First-principles data

transition-state theory with Eckart tunneling on ωB97M-V//ωB97X-D3(BJ) run on gas-phase ligand-exchange reaction MoBr4 + BCl3 → MoBr3Cl + BBrCl2 (remark: not checked against measurements; one step's saddle wasn't found in DFT) finished: log10 of the ratio of reaction rate to collision rate at 100 °C in the high-pressure limit = -7.8, log10 of the ratio of reaction rate to collision rate at 200 °C in the high-pressure limit = -7.1, log10 of the ratio of reaction rate to collision rate at 300 °C in the high-pressure limit = -6.7, log10 of the ratio of reaction rate to collision rate at 400 °C in the high-pressure limit = -6.4
HSE06 on r2SCAN geometries run on indium gallium oxide (amorphous, 2 In per 1 Ga), Ga atom (neighbours O at 1.84, 1.86, 1.87 and 2.18 Å; H at 2.05 Å; nearest metal Ga at 2.89 Å; 1.92 Å from the defect) at an O vacancy holding one H (charge 0; as H on metal; the missing O was bonded to 2 In and 2 Ga; nearest metals Ga at 1.9 Å, Ga at 2.1 Å, In at 2.2 Å, In at 2.6 Å and Ga at 3.4 Å) (remark: not checked against measurements; a learned potential made the glass; the structure isn't a minimum in HSE06; it may ionize in a larger cell; this method's Ga and In couplings were 30 to 70% too small in two measured radicals; the isotropic part lacks core polarization; this form is never the stable one in HSE06) finished: ⁶⁹Ga Fermi-contact hyperfine constant = 302 MHz, ⁶⁹Ga principal hyperfine coupling (smallest in magnitude) = 286 MHz, ⁶⁹Ga hyperfine tensor eigenvalue of second-largest magnitude = 287 MHz, ⁶⁹Ga HFC tensor principal value of greatest magnitude = 334 MHz
r2SCAN-D4//ωB97X-D3(BJ) run on the gas-phase protolysis Ru(NH2)2F3 + NH3 → Ru(NH2)3F2 + HF (remark: the same calculation in ωB97M-V missed its lab check on transition metals' reaction enthalpies) finished: ΔH of reaction at 298 K = 7.1 kJ/mol
r2SCAN meta-GGA run on Hf at the bcc Mo Σ17 (530)[001] symmetric tilt grain boundary, Mo substitutional site, 3.6 Å off the boundary plane, 1 solute/0.87 nm² (remark: this method missed its lab check) finished: ΔE_seg (bulk Mo substitutional reference, negative = exothermic segregation) = 0.25 eV
harmonic transition-state theory on RPBE//rev-vdW-DF2 run on surface step TiI4* + SiI3* → TiI3* + SiI4* on the Si/Ti-terminated (0001) face of Ti5Si3 (remark: the program warned about an electronic state; the barrier may be far too high, as the path may not begin at the reactant's lowest pose) finished: common logarithm of the rate constant of the forward reaction in s⁻¹ per site, at 200 °C and unit coverages = -20.0, common logarithm of the rate constant of the forward reaction in s⁻¹ per site, at 300 °C and unit coverages = -14.3, common logarithm of the rate constant of the forward reaction in s⁻¹ per site, at 400 °C and unit coverages = -10.2, 300 °C reverse rate constant per site at unit coverages, log10(k/s⁻¹) = -9.1
rev-vdW-DF2 run on CH3CHI adsorbed on Ru(0001) with an F precoverage of 11.8 nm⁻², cell cross-section 1.02 nm^2 finished: shortest adsorbate-to-substrate C–Ru bond distance = 2.15 Å, shortest adsorbate-to-substrate I–Ru bond distance = 2.76 Å, C-H bond length of the adsorbed species = 1.10 Å, C–C bond distance in the adsorbate = 1.51 Å, C-I bond length of the adsorbed species = 2.21 Å
r2SCAN meta-GGA run on indium gallium oxide (amorphous, 3 In per 1 Ga), O atom (bonded to 1 In and 2 Ga; 2.94 Å from the defect) at an O vacancy (charge 0; the missing O was bonded to 3 In and 1 Ga; nearest metals Ga at 1.6 Å, In at 2.0 Å, In at 2.3 Å, In at 2.7 Å and Ga at 3.4 Å) (remark: not checked against measurements; a learned potential made the glass; it may ionize in a larger cell; with the core hole its sign may differ) finished: O 1s XPS binding energy shift (initial-state approximation) referenced to the mean of all O sites in the defect-free film = -0.27 eV, O 1s BE shift (initial state only, same atom, defective minus pristine) = 0.01 eV
HISS run on Ga dangling bond back-bonded to three N atoms near the interface of SiO2 on the polar faces of GaN, 0.7 Å into the GaN from interface 1, the Ga face, (0001), of GaN against SiO2, total charge 0, reaction: among the atoms of Ga-Cl + H2O, a step that breaks Ga-O, Ga-O and Ga-Cl and forms Ga-Cl, Ga-O and Ga-O (remark: one path at one site in one model; a more direct path may be much lower; not checked against measurements) finished: forward activation energy = 1.37 eV, reverse energy barrier = 1.79 eV